Relaxed structures from a DFT study of cyclo[CH2CH2CH2CHCH] adsorbed on Rh(100)

They can include metastable forms and reference structures, such as a clean host or a free molecule. Learned potentials proposed many of the starting structures, and made any amorphous part.

A slab (C5H8Rh80), relaxed in rev-vdW-DF2 with the first 48 atoms held:
93
Lattice="10.7803 0 0 0 10.7803 0 0 0 25" pbc="T T F"
Rh 0 0 6
Rh 2.695 0 6
Rh 5.39 0 6
Rh 8.085 0 6
Rh 0 2.695 6
Rh 2.695 2.695 6
Rh 5.39 2.695 6
Rh 8.085 2.695 6
Rh 0 5.39 6
Rh 2.695 5.39 6
Rh 5.39 5.39 6
Rh 8.085 5.39 6
Rh 0 8.085 6
Rh 2.695 8.085 6
Rh 5.39 8.085 6
Rh 8.085 8.085 6
Rh 1.347 1.347 7.906
Rh 4.043 1.347 7.906
Rh 6.738 1.347 7.906
Rh 9.433 1.347 7.906
Rh 1.347 4.043 7.906
Rh 4.043 4.043 7.906
Rh 6.738 4.043 7.906
Rh 9.433 4.043 7.906
Rh 1.347 6.738 7.906
Rh 4.043 6.738 7.906
Rh 6.738 6.738 7.906
Rh 9.433 6.738 7.906
Rh 1.347 9.433 7.906
Rh 4.043 9.433 7.906
Rh 6.738 9.433 7.906
Rh 9.433 9.433 7.906
Rh 0 0 9.811
Rh 2.695 0 9.811
Rh 5.39 0 9.811
Rh 8.085 0 9.811
Rh 0 2.695 9.811
Rh 2.695 2.695 9.811
Rh 5.39 2.695 9.811
Rh 8.085 2.695 9.811
Rh 0 5.39 9.811
Rh 2.695 5.39 9.811
Rh 5.39 5.39 9.811
Rh 8.085 5.39 9.811
Rh 0 8.085 9.811
Rh 2.695 8.085 9.811
Rh 5.39 8.085 9.811
Rh 8.085 8.085 9.811
Rh 1.344 1.347 11.744
Rh 4.039 1.347 11.731
Rh 9.436 1.348 11.744
Rh 6.737 1.35 11.729
Rh 1.346 4.045 11.733
Rh 4.045 4.043 11.728
Rh 6.736 4.043 11.729
Rh 9.432 4.046 11.734
Rh 1.343 6.743 11.742
Rh 4.041 6.737 11.729
Rh 6.74 6.736 11.728
Rh 9.437 6.74 11.744
Rh 1.35 9.434 11.742
Rh 4.042 9.431 11.729
Rh 6.734 9.433 11.726
Rh 9.428 9.431 11.741
Rh 8.062 0.007 13.547
Rh 8.071 8.076 13.548
Rh 2.716 0.012 13.562
Rh 5.389 -0.001 13.551
Rh 0.001 2.708 13.56
Rh 2.696 2.704 13.552
Rh 5.389 2.693 13.556
Rh 8.083 2.704 13.554
Rh 0.002 5.388 13.561
Rh 2.696 5.383 13.552
Rh 5.391 5.393 13.556
Rh 8.086 5.389 13.556
Rh 0.021 8.124 13.628
Rh 2.716 8.066 13.557
Rh 5.394 8.085 13.553
Rh 10.755 10.775 13.615
C 0.036 8.872 15.646
H 2.535 10.427 15.65
C 10.448 10.293 15.666
H 9.378 10.521 15.812
H 2.098 8.047 15.887
H 10.021 8.154 15.919
H 0.84 1.301 16.267
C 1.369 8.726 16.383
C 1.903 10.157 16.54
C 0.651 0.258 16.563
H 1.173 8.273 17.373
H 2.56 10.287 17.412
H 0.223 0.283 17.585

A slab (C5H8Rh80), relaxed in rev-vdW-DF2 with the first 48 atoms held:
93
Lattice="10.7803 0 0 0 10.7803 0 0 0 25" pbc="T T F"
Rh 0 0 6
Rh 2.695 0 6
Rh 5.39 0 6
Rh 8.085 0 6
Rh 0 2.695 6
Rh 2.695 2.695 6
Rh 5.39 2.695 6
Rh 8.085 2.695 6
Rh 0 5.39 6
Rh 2.695 5.39 6
Rh 5.39 5.39 6
Rh 8.085 5.39 6
Rh 0 8.085 6
Rh 2.695 8.085 6
Rh 5.39 8.085 6
Rh 8.085 8.085 6
Rh 1.347 1.347 7.906
Rh 4.043 1.347 7.906
Rh 6.738 1.347 7.906
Rh 9.433 1.347 7.906
Rh 1.347 4.043 7.906
Rh 4.043 4.043 7.906
Rh 6.738 4.043 7.906
Rh 9.433 4.043 7.906
Rh 1.347 6.738 7.906
Rh 4.043 6.738 7.906
Rh 6.738 6.738 7.906
Rh 9.433 6.738 7.906
Rh 1.347 9.433 7.906
Rh 4.043 9.433 7.906
Rh 6.738 9.433 7.906
Rh 9.433 9.433 7.906
Rh 0 0 9.811
Rh 2.695 0 9.811
Rh 5.39 0 9.811
Rh 8.085 0 9.811
Rh 0 2.695 9.811
Rh 2.695 2.695 9.811
Rh 5.39 2.695 9.811
Rh 8.085 2.695 9.811
Rh 0 5.39 9.811
Rh 2.695 5.39 9.811
Rh 5.39 5.39 9.811
Rh 8.085 5.39 9.811
Rh 0 8.085 9.811
Rh 2.695 8.085 9.811
Rh 5.39 8.085 9.811
Rh 8.085 8.085 9.811
Rh 4.027 1.335 11.745
Rh 6.738 1.346 11.731
Rh 1.349 1.354 11.73
Rh 1.347 4.047 11.727
Rh 4.047 4.037 11.725
Rh 6.74 4.04 11.728
Rh 9.434 4.042 11.731
Rh 1.347 6.742 11.731
Rh 4.046 6.735 11.721
Rh 6.743 6.733 11.724
Rh 9.445 6.754 11.745
Rh 4.038 9.433 11.73
Rh 6.733 9.433 11.727
Rh 9.426 9.431 11.73
Rh 9.45 1.33 11.751
Rh 1.345 9.435 11.758
Rh 8.071 0.001 13.546
Rh 2.699 2.72 13.55
Rh 10.779 2.709 13.546
Rh 2.727 8.053 13.537
Rh 8.06 8.081 13.55
Rh 2.737 0.027 13.623
Rh 5.393 2.695 13.555
Rh 8.085 2.695 13.555
Rh 0.001 5.386 13.553
Rh 2.699 5.387 13.55
Rh 5.392 5.388 13.552
Rh 8.085 5.387 13.555
Rh 10.753 8.043 13.623
Rh 5.393 8.082 13.55
Rh 5.394 10.779 13.553
Rh 10.753 0.027 13.67
H 0.543 8.513 15.418
C 0.162 9.592 15.438
H 2.268 10.236 15.417
C 1.19 10.618 15.437
H 9.545 1.238 16.131
H 1.097 1.898 16.216
H 8.883 9.687 16.218
C 0.871 0.862 16.517
C 9.92 9.912 16.518
C 10.156 0.627 16.818
H 1.492 0.636 17.405
H 10.145 9.292 17.406
H 9.884 0.9 17.846

A slab (C5H8Rh80), relaxed in rev-vdW-DF2 with the first 48 atoms held:
93
Lattice="10.7803 0 0 0 10.7803 0 0 0 25" pbc="T T F"
Rh 0 0 6
Rh 2.695 0 6
Rh 5.39 0 6
Rh 8.085 0 6
Rh 0 2.695 6
Rh 2.695 2.695 6
Rh 5.39 2.695 6
Rh 8.085 2.695 6
Rh 0 5.39 6
Rh 2.695 5.39 6
Rh 5.39 5.39 6
Rh 8.085 5.39 6
Rh 0 8.085 6
Rh 2.695 8.085 6
Rh 5.39 8.085 6
Rh 8.085 8.085 6
Rh 1.347 1.347 7.906
Rh 4.043 1.347 7.906
Rh 6.738 1.347 7.906
Rh 9.433 1.347 7.906
Rh 1.347 4.043 7.906
Rh 4.043 4.043 7.906
Rh 6.738 4.043 7.906
Rh 9.433 4.043 7.906
Rh 1.347 6.738 7.906
Rh 4.043 6.738 7.906
Rh 6.738 6.738 7.906
Rh 9.433 6.738 7.906
Rh 1.347 9.433 7.906
Rh 4.043 9.433 7.906
Rh 6.738 9.433 7.906
Rh 9.433 9.433 7.906
Rh 0 0 9.811
Rh 2.695 0 9.811
Rh 5.39 0 9.811
Rh 8.085 0 9.811
Rh 0 2.695 9.811
Rh 2.695 2.695 9.811
Rh 5.39 2.695 9.811
Rh 8.085 2.695 9.811
Rh 0 5.39 9.811
Rh 2.695 5.39 9.811
Rh 5.39 5.39 9.811
Rh 8.085 5.39 9.811
Rh 0 8.085 9.811
Rh 2.695 8.085 9.811
Rh 5.39 8.085 9.811
Rh 8.085 8.085 9.811
Rh 1.351 1.344 11.725
Rh 9.431 1.342 11.725
Rh 6.729 1.354 11.748
Rh 1.348 4.04 11.727
Rh 4.039 4.045 11.74
Rh 6.731 4.045 11.749
Rh 9.431 4.041 11.725
Rh 1.351 6.739 11.727
Rh 4.054 6.723 11.744
Rh 6.739 6.734 11.734
Rh 9.434 6.741 11.725
Rh 1.347 9.431 11.727
Rh 4.046 9.432 11.734
Rh 6.737 9.433 11.734
Rh 9.433 9.431 11.727
Rh 4.056 1.36 11.752
Rh 8.107 2.691 13.542
Rh 10.778 2.693 13.547
Rh 8.111 5.397 13.546
Rh 2.691 10.769 13.549
Rh 0.001 0.001 13.554
Rh 2.665 2.68 13.553
Rh 2.666 5.4 13.555
Rh 5.381 5.418 13.611
Rh 10.777 5.388 13.55
Rh 0.001 8.084 13.554
Rh 2.695 8.088 13.554
Rh 5.391 8.084 13.554
Rh 8.087 8.086 13.557
Rh 5.391 10.77 13.559
Rh 8.091 10.772 13.552
Rh 5.392 2.674 13.694
C 5.348 4.047 15.542
H 6.098 4.876 15.575
H 2.976 2.405 15.724
C 5.853 2.714 15.759
H 3.278 4.824 15.825
H 6.931 2.533 15.872
C 4.052 4.206 16.326
H 4.762 0.895 16.362
C 3.592 2.766 16.588
C 4.892 1.95 16.654
H 4.294 4.724 17.274
H 2.957 2.665 17.479
H 5.301 1.954 17.683

A slab (C5H8Rh80), relaxed in rev-vdW-DF2 with the first 48 atoms held:
93
Lattice="10.7803 0 0 0 10.7803 0 0 0 25" pbc="T T F"
Rh 0 0 6
Rh 2.695 0 6
Rh 5.39 0 6
Rh 8.085 0 6
Rh 0 2.695 6
Rh 2.695 2.695 6
Rh 5.39 2.695 6
Rh 8.085 2.695 6
Rh 0 5.39 6
Rh 2.695 5.39 6
Rh 5.39 5.39 6
Rh 8.085 5.39 6
Rh 0 8.085 6
Rh 2.695 8.085 6
Rh 5.39 8.085 6
Rh 8.085 8.085 6
Rh 1.347 1.347 7.906
Rh 4.043 1.347 7.906
Rh 6.738 1.347 7.906
Rh 9.433 1.347 7.906
Rh 1.347 4.043 7.906
Rh 4.043 4.043 7.906
Rh 6.738 4.043 7.906
Rh 9.433 4.043 7.906
Rh 1.347 6.738 7.906
Rh 4.043 6.738 7.906
Rh 6.738 6.738 7.906
Rh 9.433 6.738 7.906
Rh 1.347 9.433 7.906
Rh 4.043 9.433 7.906
Rh 6.738 9.433 7.906
Rh 9.433 9.433 7.906
Rh 0 0 9.811
Rh 2.695 0 9.811
Rh 5.39 0 9.811
Rh 8.085 0 9.811
Rh 0 2.695 9.811
Rh 2.695 2.695 9.811
Rh 5.39 2.695 9.811
Rh 8.085 2.695 9.811
Rh 0 5.39 9.811
Rh 2.695 5.39 9.811
Rh 5.39 5.39 9.811
Rh 8.085 5.39 9.811
Rh 0 8.085 9.811
Rh 2.695 8.085 9.811
Rh 5.39 8.085 9.811
Rh 8.085 8.085 9.811
Rh 6.732 1.343 11.724
Rh 9.43 1.345 11.721
Rh 1.347 1.351 11.73
Rh 4.029 1.364 11.745
Rh 4.049 4.04 11.73
Rh 6.742 4.043 11.727
Rh 9.437 4.043 11.731
Rh 1.346 6.744 11.731
Rh 6.737 6.737 11.731
Rh 9.449 6.725 11.745
Rh 1.348 9.437 11.728
Rh 4.041 9.433 11.731
Rh 6.735 9.431 11.728
Rh 9.428 9.428 11.725
Rh 1.35 4.044 11.758
Rh 4.025 6.72 11.751
Rh 5.415 2.691 13.55
Rh 10.747 2.663 13.537
Rh 5.404 5.392 13.546
Rh 2.696 8.099 13.546
Rh 10.776 8.11 13.55
Rh 2.722 2.652 13.625
Rh 8.082 2.692 13.55
Rh 8.081 5.389 13.553
Rh 10.739 5.417 13.623
Rh 5.39 8.085 13.555
Rh 8.082 8.085 13.555
Rh 2.694 10.776 13.553
Rh 5.39 10.777 13.555
Rh 8.083 10.779 13.552
Rh 10.777 10.777 13.55
Rh 2.722 5.416 13.67
H 2.133 3.113 15.41
C 2.533 4.186 15.431
H 0.435 4.858 15.423
C 1.518 5.224 15.441
H 3.963 6.59 16.13
H 4.596 4.25 16.205
H 1.64 7.28 16.228
C 3.563 4.487 16.51
C 1.853 6.239 16.524
C 3.347 5.984 16.817
H 3.333 3.865 17.396
H 1.234 6.018 17.414
H 3.628 6.249 17.846

A slab (C5H8Rh80), relaxed in rev-vdW-DF2 with the first 48 atoms held:
93
Lattice="10.7803 0 0 0 10.7803 0 0 0 25" pbc="T T F"
Rh 0 0 6
Rh 2.695 0 6
Rh 5.39 0 6
Rh 8.085 0 6
Rh 0 2.695 6
Rh 2.695 2.695 6
Rh 5.39 2.695 6
Rh 8.085 2.695 6
Rh 0 5.39 6
Rh 2.695 5.39 6
Rh 5.39 5.39 6
Rh 8.085 5.39 6
Rh 0 8.085 6
Rh 2.695 8.085 6
Rh 5.39 8.085 6
Rh 8.085 8.085 6
Rh 1.347 1.347 7.906
Rh 4.043 1.347 7.906
Rh 6.738 1.347 7.906
Rh 9.433 1.347 7.906
Rh 1.347 4.043 7.906
Rh 4.043 4.043 7.906
Rh 6.738 4.043 7.906
Rh 9.433 4.043 7.906
Rh 1.347 6.738 7.906
Rh 4.043 6.738 7.906
Rh 6.738 6.738 7.906
Rh 9.433 6.738 7.906
Rh 1.347 9.433 7.906
Rh 4.043 9.433 7.906
Rh 6.738 9.433 7.906
Rh 9.433 9.433 7.906
Rh 0 0 9.811
Rh 2.695 0 9.811
Rh 5.39 0 9.811
Rh 8.085 0 9.811
Rh 0 2.695 9.811
Rh 2.695 2.695 9.811
Rh 5.39 2.695 9.811
Rh 8.085 2.695 9.811
Rh 0 5.39 9.811
Rh 2.695 5.39 9.811
Rh 5.39 5.39 9.811
Rh 8.085 5.39 9.811
Rh 0 8.085 9.811
Rh 2.695 8.085 9.811
Rh 5.39 8.085 9.811
Rh 8.085 8.085 9.811
Rh 1.349 1.347 11.741
Rh 4.043 1.349 11.733
Rh 6.737 1.347 11.741
Rh 9.433 1.35 11.739
Rh 1.348 4.041 11.731
Rh 4.043 4.043 11.729
Rh 6.737 4.041 11.731
Rh 9.433 4.045 11.73
Rh 1.344 6.74 11.733
Rh 4.043 6.731 11.725
Rh 6.741 6.74 11.733
Rh 9.433 6.741 11.735
Rh 1.347 9.436 11.741
Rh 4.043 9.434 11.731
Rh 6.739 9.436 11.741
Rh 9.433 9.428 11.737
Rh 2.71 8.083 13.548
Rh 5.375 8.083 13.548
Rh 0.004 2.703 13.55
Rh 2.697 2.694 13.556
Rh 5.388 2.694 13.556
Rh 8.081 2.703 13.55
Rh 0 5.383 13.554
Rh 2.693 5.39 13.557
Rh 5.392 5.39 13.557
Rh 8.085 5.383 13.554
Rh 0.021 8.066 13.578
Rh 8.064 8.066 13.578
Rh 2.701 10.779 13.558
Rh 5.384 10.779 13.558
Rh 8.106 10.762 13.615
Rh 10.76 10.762 13.615
H 0.057 8.471 15.564
H 8.028 8.471 15.565
C 8.692 10.601 15.642
C 10.173 10.601 15.641
H 8.21 0.744 16.003
H 10.654 0.744 16.003
C 8.229 9.31 16.309
C 10.636 9.311 16.308
H 0.804 9.42 16.852
H 7.281 9.419 16.852
C 9.433 8.876 17.16
H 9.433 7.803 17.402
H 9.433 9.443 18.107
